DFT results

Ta₅Al₃ in #65 by r²SCAN+rVV10 => density of states within about 0.4 eV of the Fermi energy 0.554 states/eV per atom